[PBE] beta-tritin tetranitride (remark: doubtful: it includes the strain energy of another functional's geometry): formation energy from the elements = 0.32 eV atom⁻¹